[HSE06 hybrid DFT] tetragonal AuAgIn4 (P4/mmm, tetragonal), neutral missing gold atom (VAu), 24 atoms per supercell: density of states within about 0.4 eV of the Fermi energy = 0.331 states/eV per atom
[r2SCAN meta-GGA] rhombohedral barium hexafluoroplumbate(IV) (R-3m, rhombohedral), substitutional oxygen impurity at the fluorine site (OF), x_O = 4.17%: total magnetization of the cell = 1 μ_B, highest spin magnetic moment among all atomic sites = 0.910 μ_B